{"compound": "CsTaF6", "space_group": "Fm-3m", "method": "r²SCAN", "density [g/cm³]": 2.97, "energy above competing phases [meV/atom]": 34, "cohesive energy [eV/atom]": 5.24}